Calculated properties

Compound; System; Functional; Remark; Result
AlMe2Cl adsorbed on fluorinated bixbyite In2O3(111), with 10.1 F per nm²; associative (non-dissociative) adsorption at 0.56 nm⁻²; HSE06-D3//r2SCAN+rVV10; "not checked against measurements; one of several forms of this termination; counts from the monomer, though the vapour can be largely dimers; a bond of the surface opens"; adsorption energy (negative if bound) -2.52 eV
tBuOH adsorbed on bare CoSi2(111), ending in a Si-Co-Si trilayer; associative (non-dissociative) adsorption at 0.91 nm⁻²; vdW-DF2; not checked against measurements; adsorption energy (negative if bound) -0.41 eV
SiH4 adsorbed on Mo(110) precovered with 10.7 F per nm²; 1.12 nm² cell; RPBE//rev-vdW-DF2; "the same calculation in rev-vdW-DF2 missed its lab check on clean surfaces; the layer rearranges into a higher form than its reference, and a lower one may exist; an adsorbed state may be short-lived; it may split as it lands; the layer has a lower arrangement that the search missed"; "adsorption energy (negative if bound) -0.56 eV; change in adsorption energy from the clean surface (positive if weaker) 1.27 eV"
CH3CH2CH3 adsorbate on the Al/Ni-terminated NiAl(110) facet; -; r2SCAN+rVV10//rev-vdW-DF2; the same calculation in rev-vdW-DF2 missed its lab check; "adsorption energy (negative if bound) -0.30 eV; formation energy (against CH4(g) and H2(g)) 1.21 eV"
SiI3CH2CHCH2 adsorbate on the Ni/Si-terminated NiSi(111) facet; -; rev-vdW-DF2; this method missed its lab check; "adsorption energy (negative if bound) -1.92 eV; formation energy (against CH4(g), SiH4(g), HI(g) and H2(g)) -1.12 eV"
WF6 on Si0.5Ge0.5(100) where every dimer has OH on its Si atom and H on its Ge atom, these alternating sides along the row; associative (non-dissociative) adsorption at 0.82 nm⁻²; rev-vdW-DF2//r2SCAN+rVV10; "not checked against measurements; one random arrangement of the alloy"; adsorption energy (negative if bound) -0.39 eV
Ti(NMe2)4 adsorbed on β-Si3N4(0001) with 6.0 F and 6.0 NH per nm²; associative (non-dissociative) adsorption at 0.67 nm⁻²; RPBE-D3//r2SCAN+rVV10; not checked against measurements; adsorption energy (negative if bound) -0.62 eV
N2O adsorbed on amorphous Al2O3 with 7.2 OH per nm²; coverage 0.90 per nm², intact; ωB97M-V//r2SCAN+rVV10; "not checked against measurements; one small patch, and a learned potential made the glass; the surface is metastable, as it has a lower form"; adsorption energy (negative if bound) -0.49 eV
cyclo-C(CH2CH3)CH2CH2CH2CH adsorbed on Ru(10-15); -; r2SCAN+rVV10//rev-vdW-DF2; the same calculation in rev-vdW-DF2 missed its lab check; "adsorption energy (negative if bound) -2.58 eV; formation energy (against CH4(g) and H2(g)) 4.08 eV"
adsorbed AlF3 on Rh(211); -; RPBE//rev-vdW-DF2; the same calculation in rev-vdW-DF2 missed its lab check; "adsorption energy (negative if bound) -0.88 eV; formation energy (against Al(s), HF(g) and H2(g)) -4.39 eV"
AlEt3 adsorbed on bare C54-TiSi2(001); coverage 0.64 per nm², intact; rev-vdW-DF2; "not checked against measurements; the thin slab distorts; counts from the monomer, though the vapour can be largely dimers; the surface is metastable, as it has a lower form"; adsorption energy (negative if bound) -2.10 eV
HN(CH3)2 adsorbate on the Hf/N-terminated HfN(100) facet; -; optB88-vdW//rev-vdW-DF2; "the same calculation in rev-vdW-DF2 missed its lab check; the program warned about an electronic state"; "adsorption energy (negative if bound) -1.30 eV; formation energy (against CH4(g), NH3(g) and H2(g)) 0.57 eV"
atomic O adsorbed on bare amorphous HfO2; coverage 0.84 per nm²; r2SCAN+rVV10; "not checked against measurements; one small patch, and a learned potential made the glass"; "adsorption energy (negative if bound) -2.85 eV; adsorption energy (against half a free O2 molecule) -0.01 eV"
HCl adsorbed on the Si-terminated NiSi2(111) surface; -; r2SCAN+rVV10//rev-vdW-DF2; the same calculation in rev-vdW-DF2 missed its lab check; adsorption energy (negative if bound) -0.20 eV
SiMe3F adsorbed on a free monolayer of MoS2; associative (non-dissociative) adsorption at 0.72 nm⁻²; rev-vdW-DF2//r2SCAN+rVV10; not checked against measurements; adsorption energy (negative if bound) -0.32 eV
Ga(NEt2)3 adsorbed on α-cristobalite SiO2(101) with 4.9 single silanols per nm²; associative (non-dissociative) adsorption at 0.61 nm⁻²; RPBE-D3//r2SCAN+rVV10; "the same calculation in r2SCAN+rVV10 missed its lab check; counts from the monomer, though the vapour can be largely dimers; at best metastable, as a reacted form is lower in r2SCAN+rVV10"; adsorption energy (negative if bound) -1.21 eV